Computed values

With r²SCAN, we obtain for Ba2NH (R-3m) a mean on-site interatomic force constant (IFC) for Ba of 70 N/m, a mean on-site interatomic force constant (IFC) for N of 55 N/m and a mean on-site interatomic force constant (IFC) for H of 19 N/m.